First-principles data

## polar orthorhombic (Pca21) Hf0.5Zr0.5O2 with S on 3.12% of the anion sites, stress-free, one quasi-random Hf16Zr16O62S2 cell, single domain, axis 1 the long one and 3 along the polarization as counted from fluorite
hybrid DFT (HSE06) results
remark: not checked against measurements
elastic tensor component C11: 362 GPa
elastic tensor component C22: 378 GPa
elastic tensor component C33: 364 GPa
elastic tensor component C23: 126 GPa
elastic tensor component C13: 100 GPa
elastic tensor component C12: 146 GPa

## the gas-phase dissociative electron attachment e⁻ + TaEtCl → TaCl + C2H5⁻
B2GP-PLYP-D3(BJ)//ωB97X-D3(BJ) results
remark: not checked against measurements; a ground state's spin is unsure; spin-contaminated
thermodynamic threshold (T = 0 K): 3.61 eV

## the gas-phase dissociative ionization e⁻ + IrHF2 → IrHF + F⁺ + 2 e⁻
r2SCAN-D4//ωB97X-D3(BJ) results
remark: not checked against measurements; a ground state's spin is unsure
thermodynamic threshold (T = 0 K): 22.58 eV

## gaseous Ru(PhEt)(C4H6), name: (butadiene)(ethylbenzene)ruthenium
binary-encounter-Bethe (BEB) theory on Hartree-Fock orbitals with an ωB97M-V threshold results
remark: not checked against measurements; Hartree-Fock's electronic state may differ from DFT's
total ionisation cross section σ_ion for 50 eV electrons: 31.7 Å²
total ionisation cross section σ_ion for 70 eV electrons: 33.5 Å²
total ionisation cross section σ_ion for 100 eV electrons: 32.7 Å²
total ionisation cross section σ_ion for 200 eV electrons: 26.0 Å²
total ionisation cross section σ_ion for 500 eV electrons: 15.3 Å²
total ionisation cross section σ_ion for 1000 eV electrons: 9.27 Å²

## bilayer of α-In2Se3-type Ga2S3 (fourfold side up) on α-In2Se3-type Ga2S3 (fourfold side down) in AbBcA BcAaB stacking, sites lettered from the bottom, anions in capitals
r2SCAN+rVV10 results
remark: not checked against measurements
calculated bandgap: 2.1 eV

## hydroxylated monoclinic HfO2(-111) surface (2.3 terminal OH/nm², 2.3 bridging OH/nm²), C atom (in C10H24MoN3; bonded to N and 3 C; C-N 1.49 Å, C-C 1.53 to 1.54 Å) of the adsorbed product of the step O-H* + Mo(NtBu)2(NMe2)2 → O-Mo(NtBu)2(NMe2)* + HNMe2, coverage 0.76 per nm²
r2SCAN on r2SCAN+rVV10 geometries results
remark: the product may have lower forms
initial-state Bader charge of C (no core hole): 0.40 e
QTAIM charge of C in the presence of the core hole, including the hole's charge: -0.68 e
number of electrons gained by the adsorbate on core-hole formation from Bader analysis, which overestimates the charge transfer: 0.19

## germanium, vacancy (Vac_Ge), at the measured lattice, charge 0
DFT (r2SCAN) results
remark: such values missed their lab check; the ground state's spin is unsure; one k-point can split like atoms by about 0.3 eV
initial-state Ge 2p BE shift vs. pristine bulk (one atom, 2.0 Å from defect center): -0.61 eV
initial-state contribution to the Ge 2p XPS binding-energy shift from the pristine crystal, averaged over 3 atoms 2.1 Å from the defect centre: 0.09 eV
initial-state Ge 2p BE shift vs. pristine bulk (3-atom average, 3.9 Å from defect center, 3rd highest value of 3 site types there): -0.27 eV
ΔEB(Ge 2p) relative to the perfect crystal (initial state, mean of 3 atoms 3.9 Å from the defect centre, 2nd highest value among 3 kinds of site there): -0.19 eV
Ge 2p EB(defective) − EB(pristine), initial state only, 6-atom average for the highest-valued of 3 kinds of site at 3.9 Å from the defect centre: -0.03 eV
initial-state Ge 2p BE shift vs. pristine bulk (one atom, 4.7 Å from defect center): -0.17 eV

## otherwise H-passivated 4H-SiC(000-1), reaction SiCl2(g) + CH3* → CH2(SiHCl2)* (insertion in a surface bond) at a surface C atom, a neighbouring C bears H, 0.98 nm² cell
HSE06-D3(BJ)//r2SCAN+rVV10 results
remark: not checked against measurements
activation barrier from the adsorbed state: 1.91 eV
ΔE‡ measured from the infinitely separated reactants: 1.45 eV
reverse barrier: 3.18 eV
overall energy barrier (largest rise from any state to a later one): 1.91 eV

## a Si vacancy near the interface of pseudomorphic Si0.5Ge0.5 on Si(001), 2.1 Å into the Si0.5Ge0.5 from interface 1, at a site bonded to 2 Ge + 2 Si, Fermi level at the VBM of Si0.5Ge0.5, against Si
hybrid DFT (HSE06) results
remark: one site in one model; not checked against measurements
defect formation energy in charge state -1: 3.64 eV
defect formation energy in charge state -2: 4.06 eV

## zinc(II) selenide, interstitial Ti (Ti_i)
hybrid DFT (HSE06) results
remark: a lower state may be missing; less sure for a partly filled d or f shell; a charge may not be stable; the host's gap may be too narrow; this method missed its lab check
(+3/+2) level relative to the valence band maximum: 0.13 eV
(+3/+2) level's depth below the conduction band minimum: 2.29 eV

## O interstitial in 1:1:2 (In:Ga:Zn) amorphous In-Ga-Zn oxide, at a site where it rests at charge 0 as a peroxide ion, with O bonded to Zn at 2.01 Å, In at 2.17 Å, and O bonded to Zn at 1.97 Å, In at 2.29 Å, Fermi level at the conduction band minimum, against ½O2
DFT (r2SCAN) results
remark: a learned potential made the glass; not checked against measurements, and a related check on crystals missed; a single hole may be bound too weakly; one site in one model; includes a lasting rearrangement of the glass
formation energy in charge state -1: -0.30 eV

## thermal ALD of rhodium on Rh(111) with (acetylacetonato)(1,5-cyclooctadiene)rhodium, O2 and H2 pulsed in that order, doses: 10 Pa for 2 s then 100 Pa for 10 s then 100 Pa for 10 s, with 5 s purges, acac: acetylacetonate, cod: 1,5-cyclooctadiene
a mean-field microkinetic model on optB88-vdW//rev-vdW-DF2 (worse than guessing on published processes) results
remark: this model missed its lab check; the model has no sink for the precursor's carbon, so any that stays limits growth
lower limit of the ALD temperature window (scanned from 50 to 400 °C): 125 °C

## H3O⁺-assisted Si–O scission of Si(NH2)2(OH)-OSiH3 (SiON cluster model) by HF in water, 3 further explicit waters, etchant at 1 mol/L, its parts already together, associative path
PBE0-D3(BJ)/SMD//B3LYP-D4 results
remark: this method missed its lab check
G(INT3, adduct) − G(separated reactants) at 25 °C: -101.1 kJ mol⁻¹
Gibbs free energy change from the separated reactants to the fourth intermediate (an adduct) at 25 °C: -75.5 kJ mol⁻¹
Gibbs free energy of the fifth intermediate (adduct) relative to the separated reactants at 25 °C: -77.3 kJ mol⁻¹
G(TS6, Si-O breaking) − G(separated reactants) at 25 °C: -64.3 kJ mol⁻¹
ΔGPC relative to isolated reactants (T = 25 °C): -97.9 kJ mol⁻¹

## gas-phase reaction [Ga(OH)]2 → 2 Ga(OH)
a collision-limit estimate on ωB97M-V//PBE0-D3(BJ) results
remark: not checked against measurements
upper bound on log10(k∞/s⁻¹) at 200 °C: 5.6
upper bound on log10(k∞/s⁻¹) at 300 °C: 7.7
upper bound on log10(k∞/s⁻¹) at 400 °C: 9.2

## amorphous In-Ga-Zn oxide (In:Ga:Zn = 5:1:6), O atom (neighbours In at 2.09 Å (which has 4 O), In at 2.31 Å (4 O), In at 2.31 Å (6 O), In at 2.43 Å (6 O); 2.53 Å from the defect) at an O vacancy holding one H (charge +1; as H on metal; the missing O was bonded to 2 In and 2 Zn; nearest metals Zn at 1.9 Å, In at 2.0 Å, In at 2.2 Å, Zn at 2.4 Å and Zn at 3.0 Å)
LAK ΔSCF on r2SCAN geometries results
remark: not checked against measurements; a learned potential made the glass; without the cell's charged background, about 0.2 eV higher per unit of positive charge
O 1s chemical shift in binding energy, referenced to the average of all O sites in the defect-free film: 0.16 eV

## the gas-phase dissociative ionization e⁻ + GaO2 → GaO⁺ + O + 2 e⁻
r2SCAN-D4//ωB97X-D3(BJ) results
remark: not checked against measurements
thermodynamic threshold (T = 0 K): 13.32 eV

## an adlayer of BH on Pt(111), 1.29 nm² cell
rev-vdW-DF2 results
average formation energy per adsorbate with respect to BH3 and H2 gases, 14.8 adsorbates/nm²: -1.72 eV

## (43-71) TB in WC-type TaN
DFT (r2SCAN) results
remark: a lower structure may exist
nearest-neighbor N-N distance: 2.54 Å
d_min(N-Ta): 1.99 Å
nearest-neighbor Ta-Ta distance: 2.74 Å

## hydroxylated alpha-phase Al2O3 (0001) with 15.3 × 10¹⁴ bridging OH groups per cm², C atom (bonded to 2 H, and to O of the surface) of intact adsorbed CH2, coverage 0.73 per nm²
PBEsol ΔSCF on r2SCAN+rVV10 geometries results
remark: not checked against measurements; at best metastable, as a reacted form is lower
C 1s BE shift from C with 4 bonded H neighbors in CH4 vapor: -2.29 eV

## gas-phase reaction Ni(CO)2 → Ni(CO) + CO
a collision-limit estimate on ωB97M(2)//PBE0-D3(BJ) results
remark: not checked against measurements
upper bound on log10(k∞/s⁻¹) at 200 °C: -5.7
upper bound on log10(k∞/s⁻¹) at 300 °C: -1.8
upper bound on log10(k∞/s⁻¹) at 400 °C: 0.9

## Gd-substituted wurtzite GaN (41.7% cation-site substitution), stress-free, one quasi-random Ga28Gd20N48 cell
r2SCAN+rVV10 results
average volume per cation: 28.08 Å^3
ratio of lattice constants c/a: 1.558
mean wurtzite u value: 0.3894

## isolated neutral Zn–Lu diatomic system, lowest electronic state found, the interaction energy over the bare nuclei's repulsion
scalar-relativistic r2SCAN results
remark: not checked against measurements
screening function Φ(R = 1.4 Å): 0.00121
screening function Φ(R = 1.5 Å): 0.000867
screening function Φ(R = 1.6 Å): 0.000628
screening function Φ(R = 1.8 Å): 0.000333
screening function Φ(R = 2 Å): 0.000172
screening function Φ(R = 2.2 Å): 7.9e-05

## low-density a-InGaZnO4 (ρ = 5.53 g/cm³), Ga atom (neighbours O at 1.84, 1.85 and 1.86 Å; H at 1.62 Å; nearest metal Zn at 2.97 Å; 1.62 Å from the defect) at an O vacancy holding one H (charge 0; as H on metal; the missing O was bonded to 2 In and 1 Ga; nearest metals In at 1.9 Å, Ga at 2.0 Å, In at 2.2 Å, Zn at 3.9 Å and Zn at 3.9 Å)
HSE06 on r2SCAN geometries results
remark: not checked against measurements; a learned potential made the glass; this method's Ga and In couplings were 30 to 70% too small in two measured radicals; the isotropic part lacks core polarization; this form is never the stable one in HSE06
isotropic ⁶⁹Ga hyperfine interaction A_iso: 172 MHz
⁶⁹Ga principal HFCC (smallest in magnitude): 156 MHz
⁶⁹Ga hyperfine principal value (intermediate in magnitude): 157 MHz
largest-magnitude principal value of the ⁶⁹Ga hyperfine tensor: 202 MHz

## 2H-tungsten disulphide (space group P63/mmc, No. 194), C-for-S substitution (C_S), 2H polytype, at the measured lattice, charge 0, C3v symmetry, local vibrational mode: the 2nd highest of 2
DFT (r2SCAN) results
mode kinetic energy fraction on the defect C: 0.93
fraction of the mode's kinetic energy on a W atom 2.02 Å from the defect's C atom: 0.03
polar angle θ of the displacement relative to c (defect C): 11 deg

## amorphous SiO2 film surface with an areal OH density of 4.1/nm², reaction O-H* + MoO2Cl2 → O-MoO2Cl* + HCl at a full inhibitor layer of dichlorodimethylsilane (bound by SiMe2Cl2 + H* → SiC2H6Cl* + HCl; 2.8 per nm²), less one molecule per cell,, 1.45 nm² cell, gas at 10 Pa
transition-state theory on r2SCAN+rVV10 results
remark: not checked against measurements; one patch of a glass that a learned potential made; the slab has a lower form; with estimated vibrations
log10 of the net rate per site in s⁻¹ at 250 °C, ignoring competing reactions: -2.3
log10 of the net rate per site in s⁻¹ at 400 °C, ignoring competing reactions: -1.9
log10 of the net rate per site in s⁻¹ at 550 °C, ignoring competing reactions: -1.6

## the gas-phase reaction Bi(OMe)3 → Bi(OMe)2 + OMe
ωB97M-V//PBE0-D3(BJ) results
remark: not checked against measurements
reaction enthalpy for bond cleavage at 298 K: 266.0 kJ mol⁻¹
reaction Gibbs free energy at 298 K and 1 bar: 211 kJ mol⁻¹
reaction Gibbs free energy at 500 K and 1 bar: 175 kJ mol⁻¹
reaction Gibbs free energy at 700 K and 1 bar: 139 kJ mol⁻¹

## MnP-type rhodium monosilicide
optB88-vdW results
change in equilibrium volume relative to rev-vdW-DF2: 1.7 %

## Ir(111)/double-layer graphene coincidence interface containing S, one solute atom per 0.83 nm², matched at 13:16 surface cells, rotated by 13.9°, graphene strained by -0.5% and -0.5%
r2SCAN+rVV10 results
remark: not checked against measurements; an idealized interface, with no sites tried inside the graphene
segregation energy at the most stable site, relative to a substitutional site in bulk Ir (negative = favorable segregation): -3.58 eV

## monoclinic zirconium oxide, interstitial H (H_i), charge 0, spin 1/2, about C1 symmetry, nucleus: O with 4 Zr at 2.15 to 2.29 Å, 2.15 Å from the atom with the most spin
PBEsol on HSE06 geometries results
remark: this charge is never the stable one
¹⁷O hyperfine coupling (Axx + Ayy + Azz)/3: 1.66 MHz
¹⁷O anisotropic hfi parameter (A∥ − a)/2: -5.50 MHz
spin density integrated over the atom's Voronoi cell: 0.065 electrons

## bare W(110), reaction Hf(NEtMe)4 → C12H31HfN4* + H* (by C-H scission; Hf(NEtMe)4 = tetrakis(ethylmethylamido)hafnium) at a full inhibitor layer of aniline (bound by aniline → C6H6N* + ½ H2; 2.0 per nm²), 1.48 nm² cell
rev-vdW-DF2//r2SCAN+rVV10 results
remark: not checked against measurements; an unconfirmed saddle
transition-state level, with the zero of energy at the separated reactants: -0.44 eV
Ea from the adsorbed state: 0.54 eV
ETS(inhibited) − ETS(uninhibited), each at its best site: 2.38 eV

## molybdenite (molybdenum(IV) sulfide) (space group P63/mmc, No. 194), C-for-Mo substitution (C_Mo)
r2SCAN+rVV10 with HSE06 band edges results
(0/-1) level relative to the valence band maximum: 0.59 eV
(0/-1) level's depth below the conduction band minimum: 0.89 eV

## gas-phase oxidative addition Ir(EtCp) + H2 → IrH2(EtCp)
ωB97M-V on a saddle from the learned potential OrbMol-v2 results
remark: not checked against measurements; DFT didn't confirm this saddle; strong spin-orbit coupling is left out
transition-state electronic energy relative to the separated reactants (triplet path): -1.6 kJ/mol